First-principles data

Compound; System; Method; Remark; Result
formation of Ti(N(CH3)2)Cl3 and SiH3CH3 from Ti(CH3)Cl3 and SiH3N(CH3)2 by gas-phase ligand exchange; -; ωB97M-V//ωB97X-D3(BJ); not checked against measurements; "enthalpy change of the reaction at 298 K -72.1 kJ/mol; Gibbs free energy of the products relative to the reactants at 100 °C and 1 bar -67.1 kJ/mol; Gibbs free energy of the products relative to the reactants at 200 °C and 1 bar -65.2 kJ/mol; Gibbs free energy of the products relative to the reactants at 300 °C and 1 bar -63.2 kJ/mol; Gibbs free energy of the products relative to the reactants at 400 °C and 1 bar -61.1 kJ/mol"
In(OH)F2 + H2O → In(OH)2F + HF (gas-phase protonolysis); -; CCSD(T)//ωB97X-D3(BJ); -; enthalpy change of the reaction at 298 K 17.4 kJ/mol
gas-phase abstraction MoH2(EtCp)2 + CH3 → MoH2(cyclo[C(CHCH3)CHCHCHCH])(EtCp) + CH4; -; PW6B95-D3(BJ)//ωB97X-D3(BJ); the same calculation in ωB97M-V missed its lab check on transition metals' reaction enthalpies; enthalpy change of the reaction at 298 K -76.5 kJ/mol
ligand-exchange pathway from Ni(C2H5)Cl + Zn(C2H5)2 to Ni(C2H5)2 + Zn(C2H5)Cl in the gas phase; -; CCSD(T)//ωB97X-D3(BJ); "not checked against measurements; a large T1 diagnostic"; enthalpy change of the reaction at 298 K -40.1 kJ/mol
gas-phase addition MoO2(acac)2 + SiH4 -> Mo(SiH3O)(acac)2(OH), where acac is acetylacetonate; acac: acetylacetonate; ωB97M-V//ωB97X-D3(BJ); not checked against measurements; "enthalpy change of the reaction at 298 K -154.3 kJ/mol; Gibbs free energy of the products relative to the reactants at 100 °C and 1 bar -108.0 kJ/mol; Gibbs free energy of the products relative to the reactants at 200 °C and 1 bar -94.8 kJ/mol; Gibbs free energy of the products relative to the reactants at 300 °C and 1 bar -81.8 kJ/mol; Gibbs free energy of the products relative to the reactants at 400 °C and 1 bar -68.9 kJ/mol"
SiH2INH2 + NH3 → SiH2(NH2)2 + HI (gas-phase protonolysis); -; PW6B95-D3(BJ)//ωB97X-D3(BJ); -; enthalpy change of the reaction at 298 K 29.1 kJ/mol
gas-phase reaction RuI3 + NH3 → RuI2(NH2) + HI; -; CCSD(T)//PBE0-D3(BJ); "not checked against measurements; the program warned about an electronic state"; reaction enthalpy ΔHr at T = 298 K 81.2 kJ/mol
the gas-phase ligand exchange Pt(CH3)3Cp + AlCl3 → Pt(CH3)2CpCl + Al(CH3)Cl2; -; ωB97M-V//ωB97X-D3(BJ); not checked against measurements; "enthalpy change of the reaction at 298 K 66.9 kJ/mol; Gibbs free energy of the products relative to the reactants at 100 °C and 1 bar 64.6 kJ/mol; Gibbs free energy of the products relative to the reactants at 200 °C and 1 bar 64.0 kJ/mol; Gibbs free energy of the products relative to the reactants at 300 °C and 1 bar 63.2 kJ/mol; Gibbs free energy of the products relative to the reactants at 400 °C and 1 bar 62.5 kJ/mol"
protolysis of Rh(MeCp)(C6H8) with PH3 in the gas phase, yielding Rh(PH2)(C6H8) + MeCpH; MeCpH: 1-methylcyclopentadiene, chd: 1,3-cyclohexadiene; ωB97M-V//ωB97X-D3(BJ); this method missed its lab check on transition metals' reaction enthalpies; "enthalpy change of the reaction at 298 K 177.6 kJ/mol; Gibbs free energy of the products relative to the reactants at 100 °C and 1 bar 158.6 kJ/mol; Gibbs free energy of the products relative to the reactants at 200 °C and 1 bar 153.2 kJ/mol; Gibbs free energy of the products relative to the reactants at 300 °C and 1 bar 147.7 kJ/mol; Gibbs free energy of the products relative to the reactants at 400 °C and 1 bar 142.2 kJ/mol"
the gas-phase abstraction IrH(CO)4 + O → Ir(CO)4 + OH; -; PBE0-D3(BJ)//ωB97X-D3(BJ); "the same calculation in ωB97M-V missed its lab check on transition metals' reaction enthalpies; strong spin-orbit coupling is left out"; enthalpy change of the reaction at 298 K -131.5 kJ/mol
gas-phase reaction of IrF6 with Al(N(CH3)2)3 giving Ir(N(CH3)2)F5 and Al(N(CH3)2)2F by ligand exchange; -; PBE0-D3(BJ)//ωB97X-D3(BJ); "not checked against measurements; spin-contaminated; strong spin-orbit coupling is left out"; enthalpy change of the reaction at 298 K -275.0 kJ/mol
the gas-phase ligand exchange Mo(CH3)3Cl2 + Al(CH3)3 → Mo(CH3)4Cl + Al(CH3)2Cl; -; ωB97M-V//ωB97X-D3(BJ); not checked against measurements; "enthalpy change of the reaction at 298 K -28.4 kJ/mol; Gibbs free energy of the products relative to the reactants at 100 °C and 1 bar -27.9 kJ/mol; Gibbs free energy of the products relative to the reactants at 200 °C and 1 bar -29.0 kJ/mol; Gibbs free energy of the products relative to the reactants at 300 °C and 1 bar -30.2 kJ/mol; Gibbs free energy of the products relative to the reactants at 400 °C and 1 bar -31.7 kJ/mol"
ligand-exchange pathway from Pt(CH2CHCH2)2 + AlH3 to PtH(CH2CHCH2) + AlH2(CH2CHCH2) in the gas phase; -; PBE0-D3(BJ)//ωB97X-D3(BJ); not checked against measurements; enthalpy change of the reaction at 298 K 80.2 kJ/mol
Ti(CH3O)3I + CH3OH → Ti(CH3O)4 + HI (gas-phase protonolysis); -; CCSD(T)//ωB97X-D3(BJ); the same calculation in ωB97M-V missed its lab check on transition metals' reaction enthalpies; enthalpy change of the reaction at 298 K 30.0 kJ/mol
the gas-phase protolysis SiHI2OCH3 + CH3OH → SiI2(OCH3)2 + H2; -; PW6B95-D3(BJ)//ωB97X-D3(BJ); -; enthalpy change of the reaction at 298 K -104.2 kJ/mol
SiHCl(NH2)2 + NH3 → SiH(NH2)3 + HCl (gas-phase protonolysis); -; r2SCAN-D4//ωB97X-D3(BJ); -; enthalpy change of the reaction at 298 K 46.4 kJ/mol